MgLa2HfO6 (space group R-3) / r2SCAN+D3(BJ)-ATM / harmonic average of the effective mass of holes over crystal directions: 1.097 mₑ
SnPb2SiO8 (space group C2/m, No. 12) / DFT (r2SCAN) / harmonic average of the effective mass of holes over crystal directions: 3.010 mₑ / Hill shear modulus: 82.35 GPa / E_Hill: 214.6 GPa / VRH Poisson's ratio: 0.303 / longitudinal wave velocity of the polycrystalline aggregate: 6.016 km/s